compound & symmetry & system & method & remark & result & experiment \\
\hline
Pd-Ir-Co compound Pd$_{3}$IrCo$_{12}$ & P$\bar{6}$m2, #187 & - & r²SCAN & doubtful: it includes the strain energy of another functional's geometry & formation energy 0.07 eV/atom & - \\
VNbAs$_{2}$Br$_{2}$ & Cm, #8 & 2D slab, 1-layer & GGA-PBE & - & density of states within about 0.2 eV of the Fermi level 0.633 states/eV per atom; spin polarisation near the Fermi level -27.94 %; largest spin moment on one atom 1.228 μB & - \\
Bi$_{2}$Cl$_{5}$F & I4/mmm, #139 & - & PET-MAD-S 1.6 (machine-learned potential) & doubtful: the cell and its end members may not have kept one structure & energy of mixing from BiF3 and BiCl3 in the Pm-3m structure 11.12 meV/atom & - \\
CuAu-type NaBi & - & - & GGA-PBE & - & formation energy -0.30 eV/atom & formation enthalpy = -15.6 kcal/mol (298 K) \\
InAl2P3 & P3m1 & (11-20) surface, 8.0 Å film & HSEsol & - & calculated band gap 2.09 eV & - \\
hafnium monocarbide & P6$_{3}$mc, #186 & substitutional B impurity at the C site (B$_{\mathrm{C}}$) (site 2 of 2), substituted fraction x = 1/16 & RPBE & - & calculated gap between filled and empty levels 0.000 eV & - \\
Ga$_{2}$TeSe & P$\bar{6}$m2, #187 & substitutional Ge impurity at the Ga site (Ge$_{\mathrm{Ga}}$) (next to 1 Ga and 3 Te), substituted fraction x = 1/16 & PBE+D3(BJ) & doubtful & substitution energy 1.00 eV & - \\
Bi₂Ir & P2₁/c, No. 14 & (010) facet, 13.6 Å film & GGA-PBEsol & - & mean distance to the nearest neighbour 2.679 Å; distance between the film's outermost nuclei 12.40 Å; shortest distance between two atoms 2.604 Å & - \\
orthorhombic nickel monogermanide & - & (010) surface, film 5.2 angstroms in thickness & MACE-MPA-0 (machine-learned potential) & - & surface energy 1.37 J/m2 & - \\
Al-Cu compound AlCu & R$\bar{3}$m, #166 & (11$\bar{2}$0) surface, film 7.0 angstroms in thickness & DFT-LDA & doubtful: it includes the strain energy of another functional's geometry & surface energy 1.35 J/m2 & - \\
Nb$_{4}$C$_{3}$N$_{2}$ & C2/m, #12 & - & PET-OMAD-S (machine-learned potential) & - & volume 11.6 Å³/atom & - \\
Al$_{2}$GaSe$_{2}$S & Cm, #8 & - & PBE+D3(BJ) & - & volume 23.5 Å³/atom & - \\
HfMoN$_{2}$O$_{2}$ & C2/m, #12 & - & GGA-PBEsol & - & volume 13.6 Å³/atom & - \\
Cu-Zn compound Cu$_{6}$Zn & C2/m, #12 & - & GGA-PBEsol & - & volume 11.7 Å³/atom & - \\
GeSiC$_{2}$ & P$\bar{4}$m2, #115 & substitutional In impurity at the Ge site (In$_{\mathrm{Ge}}$), substituted fraction x = 1/8 & PET-OMat-S (machine-learned potential) & - & substitution energy 2.42 eV & - \\
rubidium lanthanum oxide RbLaO$_{2}$ & R$\bar{3}$m, #166 & (11$\bar{2}$0) surface, film 7.5 angstroms in thickness & GGA-PBE & - & ionization energy 3.21 eV & - \\
SnGeO$_{4}$ & Cmmm, #65 & (100) surface, film 9.8 angstroms in thickness & GGA-PBE & - & surface energy 1.03 J/m2 & - \\
Al$_{4}$P$_{3}$As & Cm, #8 & (010) surface, film 9.8 angstroms in thickness & rSCAN & doubtful: it includes the strain energy of another functional's geometry & surface energy 0.98 J/m2 & - \\
A15 triniobium germanide & - & neutral Nb vacancy (V$_{\mathrm{Nb}}$), Ge-rich limit, 32-atom supercell & GGA-PBEsol & doubtful: it includes the strain energy of another functional's geometry & formation energy 1.60 eV & - \\
CoCu & P-6m2 & (11-20) surface, 7.5 Å film & GGA-PBE & - & work function 4.41 eV & - \\
Zn$_{2}$TeS & P$\bar{4}$m2, #115 & - & GGA-PBE & - & volume 24.5 Å³/atom & - \\
niobium vanadium tin oxide Nb$_{2}$VSnO$_{8}$ & Imm2, #44 & - & GGA-PBEsol & doubtful: the cell and its end members may not have kept one structure & energy of mixing from VSn3O8 and Nb3VO8 in the Immm structure 11.45 meV/atom & - \\
ruthenium monosilicide & P$\bar{6}$m2, #187 & - & GGA-PBEsol & - & lattice constant a 2.897 Å; lattice constant c 3.597 Å; density 8.201 g/cm³; mean distance to the nearest neighbour 2.456 Å; mean distance from Ru to its 6 nearest neighbours 2.456 Å & RuSi (cubic): density = 8.246 g/cm³ \\
magnesium gallium aluminum oxide Mg$_{2}$GaAl$_{3}$O$_{8}$ & P1, #1 & neutral Mg vacancy (V$_{\mathrm{Mg}}$) (site 2 of 2), 28-atom host supercell & GGA-PBEsol & doubtful: it relaxed to a cell whose proportions differ from the given one's by over 8% & net spin moment of the cell 2 μB; largest spin moment on one atom 0.399 μB & - \\